Calculated properties

When the gas-phase protolysis MoCp2Cl2 + HCOOH → Mo(HCOO)Cp2Cl + HCl is calculated with transition-state theory with Eckart tunneling on PW6B95-D3(BJ)//ωB97X-D3(BJ) (remark: the same calculation in ωB97M-V missed its lab check on rates; spin-contaminated), the log₁₀ of the rate coefficient in cm³ molecule⁻¹ s⁻¹ at 100 °C in the high-pressure limit is -26.5, the log₁₀ of the rate coefficient in cm³ molecule⁻¹ s⁻¹ at 200 °C in the high-pressure limit is -24.1, the log₁₀ of the rate coefficient in cm³ molecule⁻¹ s⁻¹ at 300 °C in the high-pressure limit is -22.5 and the log₁₀ of the rate coefficient in cm³ molecule⁻¹ s⁻¹ at 400 °C in the high-pressure limit is -21.4.
We ran harmonic transition-state theory on rev-vdW-DF2 on the reaction Hf(CH3OH)(MeCp)2(NH2)* → Hf(MeCp)2(NH2)* + CH3OH* on Hf/N-terminated HfN(100) (remark: this method missed its lab check on barriers) and found that its log10 of the forward rate constant in s⁻¹ at 200 °C is 7.6, its log10 of the forward rate constant in s⁻¹ at 300 °C is 8.5, its log10 of the forward rate constant in s⁻¹ at 400 °C is 9.2 and its lg(k_rev/s⁻¹) at 300 °C, site-normalised, unit coverages is 5.5.
When a C atom (in C4H12N2Si; bonded to 3 H and N; C-N 1.49 Å; one of 3 alike) of reacted SiH(NMe2)3 (split into C4H12N2Si (on Ga and O), H (on Ga) and C2H6N (on Ga)) on bare β-Ga2O3(010) (coverage 0.73 per nm²) is calculated with r2SCAN on r2SCAN+rVV10 geometries (remark: the surface is metastable, as it has a lower form; other products may be lower), the Bader charge on C in the ground state is 0.28 e, the q_Bader(C) with the core hole (hole charge included) is -0.82 e, the adsorbate Bader electron gain in the core-hole state (overstates charge transfer) is 0.17 and the max–min spread in initial-state C 1s chemical shifts among like atoms is 0.10 eV.
When wurtzite ZnO in which Na replaces 8.33% of the cations and 4.17% of the O sites are left vacant for charge compensation (stress-free, one quasi-random Zn44Na4O46 cell, single domain) is calculated with r2SCAN meta-GGA (remark: the same calculation in r2SCAN+rVV10 missed its lab check), the 33 component of the piezoelectric strain tensor d is 12.8 pm/V, the 31 component of the piezoelectric strain tensor d is -6.3 pm/V, the 15 component of the piezoelectric strain tensor d is -14.3 pm/V and the clamped-film piezoelectric coefficient d33,f along c is 6.52 pm/V.
We ran r2SCAN+rVV10 on the reaction AsH3(g) → AsH2* + H* (dissociative adsorption; AsH2 goes to the Al atom and H to the N atom) at two top atoms that face each other across a trough (bare Al and bare N) on pristine AlN(10-10) (1.23 nm² cell) (remark: this method missed its lab check on barriers) and found that its reaction barrier with respect to the adsorbed initial state is 0.29 eV, its transition state energy ETS referenced to the non-interacting reactants is -0.68 eV and its reverse activation energy is 1.29 eV.
We ran RPBE//rev-vdW-DF2 on Al(C2H5)3 adsorbed on the (110) face of CoAl terminated by both aluminum and cobalt and already bearing 17.6 cobalt adatoms per square nanometer (0.91 nm² cell) (remark: the same calculation in rev-vdW-DF2 missed its lab check on clean surfaces; may include the slab's own magnetism; an adsorbed state may be short-lived; it may split as it lands) and found that its E_ads (negative if bound) is -0.14 eV.
We ran PBEsol (partly with r2SCAN force constants) + T-matrix and Boltzmann transport on Au replacing In (AuIn) in ZnInGaO4 (zinc indium gallium oxide) (#160) (ordered model, charge +2, no free-carrier scattering, averaged over directions) (remark: the same calculation in r2SCAN missed its lab check on dopants that give free carriers; the defect's scattering is probably a little low; the change in the bonds probably reaches beyond the atoms calculated; the real, disordered material conducts heat much less well) and found that its threshold defect concentration (50% decrease in lattice thermal conductivity κ_lat, 300 K) is 9e+20 per cm³.
We ran rev-vdW-DF2 on an ordered monolayer of the sulfonic acid C4H10O3S (R-SO3H → RSO3* + H*, R = butyl, H* on a surface anion) on bare tetragonal SrTiO3(001), SrO-ended (2.2 molecules per nm², 2 per cell) and found that its number of gauche dihedrals in the tail chains is 0 per cell, its number of adsorbate–surface bonds averaged over the molecules is 3.5 per molecule and its average O(molecule)–Sr(surface) bond distance is 2.74 Å.